Calculated properties

## NbOCl3 (No. 136), at 1.5 GPa
r2SCAN+rVV10 results
harmonic average of the effective mass of holes over crystal directions: 1.452 m_e